DFT results

1. excess helium atom in a-Ti$_{35}$Si$_{22}$N$_{43}$, in one cell, at the most stable site, with nearby atoms N 2.35, Ti 2.42, N 2.45, N 2.46, Si 2.57, N 2.61, Ti 3.02, Ti 3.07 Å away, without zero-point energy: RPBE on rescaled r²SCAN geometries (remark: not checked against measurements; the glass itself settled at a site, which makes this unsure; a most stable site has a host atom moved to another place, and a lower one may have been missed; a learned potential made the glass) incorporation energy at the most stable site per atom, relative to He gas 0.71 eV
2. excess helium atom in a-Ta$_{36}$Si$_{14}$N$_{50}$, avg. over cells, w/o ZPE: DFT-r2SCAN (remark: not checked against measurements; a cell of the glass isn't fully settled; the glass itself settled at a site, which makes this unsure; a most stable site has a host atom moved to another place, and a lower one may have been missed; a learned potential made the glass) incorporation energy at the most stable site per atom, relative to He gas 0.69 eV